First-principles data

Compound	Case	Method	Remark	Result
Si/Ti-terminated Ti<sub>5</sub>Si<sub>3</sub>(0001) with B in a subsurface interstitial position	B: 2.1 at./nm², strongest-binding site 2.15–4.3 Å deep	BEEF-vdW on rescaled rev-vdW-DF2 geometries	the same calculation in rev-vdW-DF2 missed its lab check on pure metals	absorption energy (B taken from gaseous BH3 minus 3/2 H2, negative if exothermic) -2.02 eV; energy relative to B on the surface -1.83 eV
subsurface interstitial P under the Si-terminated ZrSi2(021) surface	axes c < a < b, 1.6 P atoms/nm², most stable site up to 2.58 Å deep	RPBE on rescaled rev-vdW-DF2 geometries	the same calculation in rev-vdW-DF2 missed its lab check on pure metals; a whole plane shifted sideways, so it may depend on the slab's size; metastable, as a structure with a displaced host atom lies over 1 eV lower	absorption energy (P taken from gaseous PH3 minus 3/2 H2, negative if exothermic) 2.46 eV; energy relative to P on the surface 3.57 eV
Ni/Si-terminated NiSi(010) with F in a subsurface interstitial position	lattice setting b < a < c, 1.7 × 10¹⁴ F atoms/cm², most stable site at depth ≤ 2.15 Å	BEEF-vdW on rescaled rev-vdW-DF2 geometries	the same calculation in rev-vdW-DF2 missed its lab check on pure metals; metastable, as a structure with a displaced host atom lies lower	absorption energy (F taken from gaseous HF minus ½ H2, negative if exothermic) 2.39 eV; energy relative to F on the surface 3.97 eV
interstitial B atom beneath the Mo(100) surface	B: 1.3 at./nm², strongest-binding site 2.15–4.3 Å deep	r2SCAN+rVV10 on rescaled rev-vdW-DF2 geometries	the same calculation in rev-vdW-DF2 missed its lab check on pure metals	absorption energy (B taken from gaseous BH3 minus 3/2 H2, negative if exothermic) 0.37 eV; energy relative to B on the surface 2.68 eV
subsurface interstitial S under the Si-terminated C49-TiSi2(021) surface	axes a < c < b, 1.2 S atoms/nm², most stable site up to 2.37 Å deep	RPBE on rescaled rev-vdW-DF2 geometries	the same calculation in rev-vdW-DF2 missed its lab check on pure metals; the real surface would probably be partly covered by its own adatoms; a host atom moved far off its site; metastable, as a structure with a displaced host atom lies over 1 eV lower	absorption energy (S taken from gaseous H2S minus H2, negative if exothermic) 3.12 eV; energy relative to S on the surface 4.59 eV
subsurface interstitial F under the Ru/Si-terminated CsCl-type RuSi(110) surface	1.4 F atoms/nm², most stable site 2.15 to 4.3 Å deep	BEEF-vdW on rescaled rev-vdW-DF2 geometries	the same calculation in rev-vdW-DF2 missed its lab check on pure metals	absorption energy (F taken from gaseous HF minus ½ H2, negative if exothermic) 4.25 eV; energy relative to F on the surface 5.14 eV
interstitial H atom beneath the Ru(10-11) surface	1.5 H atoms/nm², lowest-energy site within 2.15 Å below the surface	r2SCAN+rVV10 on rescaled rev-vdW-DF2 geometries	the same calculation in rev-vdW-DF2 missed its lab check on pure metals	absorption energy (H taken from gaseous ½ H2, negative if exothermic) 0.40 eV; energy relative to H on the surface 1.12 eV